{"compound": "orthorhombic AlGaPAs", "space_group": "Pmm2", "system": "(100)-plane biaxial strain: +0.75%", "method": "QSGW", "calculated lowest direct bandgap [eV]": 2.284}
{"compound": "cubic Ir5Ti", "space_group": "F-43m", "method": "PBEsol", "remark": "without LO-TO splitting", "highest optical phonon frequency at Γ [cm^-1]": 310}
{"compound": "Li2RuO3", "space_group": "C2/m", "system": "C2 order with 50% unlike pairs", "method": "RPA@r²SCAN", "energy relative to the ordered Immm structure [meV per atom]": -6.986}
{"compound": "Hf4NiPd7Al4", "space_group": "P-43m", "method": "PBEsol", "volume per atom [Å^3/atom]": 15.8}
{"compound": "monoclinic Sn3TaS4Te4", "space_group": "Pm", "method": "r²SCAN+D3(BJ)", "⟨d⟩ from the Sn site to its 6 NNs [angstrom]": 3.018}
{"compound": "Au4Ag2Cd3", "space_group": "C2/m", "method": "optB88-vdW", "volume per atom [Å^3/atom]": 19.3}
{"compound": "rhombohedral Pd3Te8", "space_group": "R-3", "system": "under 8 GPa pressure", "method": "PBEsol", "volume per atom [Å^3/atom]": 22.4}
{"compound": "rhombohedral GaPd6Ba2As", "space_group": "R-3m", "system": "under uniaxial strain of -1% in the [0001] direction", "method": "AM05", "remark": "doubtful: the average over energy may be far from the value at the Fermi level itself, and can even change the other way", "density of states within about 0.2 eV of the Fermi energy [states/eV per atom]": 0.302}
{"compound": "triclinic TeCl", "space_group": "P-1", "method": "rev-vdW-DF2", "remark": "doubtful: it relaxed to a cell whose proportions differ from the given one's by over 8%", "effective mass of electrons [m_e]": 0.29}
{"compound": "pyrite-type SiN2", "system": "(001)-plane biaxial strain: -1.2%", "method": "optB86b-vdW", "effective mass of electrons [m_e]": 0.69}
{"compound": "Mg4Zn3CdSe8", "space_group": "C2", "system": "+4.5% uniaxial strain along [001]", "method": "HSE06", "calculated lowest direct bandgap [eV]": 2.682, "orientationally averaged effective hole mass (harmonic average) [m_e]": 0.430, "strain energy Es [meV per atom]": 8.534, "tension-positive uniaxial stress [GPa]": 2.353}
{"compound": "monoclinic Pd2CrO6", "space_group": "C2/m", "system": "opposite spins on successive (010) layers", "method": "rev-vdW-DF2", "magnetic moment per atom [μB per atom]": 0.00}
{"compound": "orthorhombic CuAgIrCo", "space_group": "Pmm2", "method": "SevenNet-0 (machine-learned potential)", "E_form [eV per atom]": 0.28}
{"compound": "HfZrN2", "space_group": "C2/m", "method": "PET-OMAD-S (machine-learned potential)", "volume per atom [Å^3/atom]": 11.6}
{"compound": "orthorhombic Hf2SSeTe2", "space_group": "Pmm2", "method": "r2SCAN", "optical reflectance for 589 nm light [%]": 33.88, "k (589 nm)": 1.130, "optical constant n at 193 nm": 1.806, "k (193 nm)": 1.556}
{"compound": "orthorhombic BiAlSe", "space_group": "Pnma", "method": "r2SCAN", "effective mass of electrons [m_e]": 0.41}